Calculated properties

| Compound | Symmetry | Theory | Mean density of states in a window of roughly ±0.4 eV centred on EF [states/eV per atom] |
|---|---|---|---|
| alpha-Nb2C | Pnma | LAK | 0.312 |